r²SCAN predicts that InNi12Zr3 (P-4m2) has a volume of 12.8 Å³/atom.